Computed values

Fe2Ni9Sb (space group P-3m1), double counting: fixed, bands: r2scan, kelvin: 600
functional: r2SCAN+DMFT at 600 K with a fixed double counting
remark: sensitive to the assumed scattering
paramagnet's power factor at 600 K by DMFT: 1.9 μW/(cm K²)